Computed values

Task: estimate the ωB97X-D3(BJ) result for the reactant complex of the gas-phase protolysis Hf(CH3O)4 + CH3CH2OH → Hf(CH3CH2O)(CH3O)3 + CH3OH (singlet).
Answer: Hf–O distance (bond broken in the reaction) 2.01 Å, Hf-O Mayer bond order (bond broken by the reaction) 0.84, H–O distance (bond broken in the reaction) 0.97 Å, H-O Mayer bond order (bond broken by the reaction) 0.91, r(Hf–O) for the bond made in the reaction 2.37 Å and MBO(Hf–O) for the bond formed during the reaction 0.30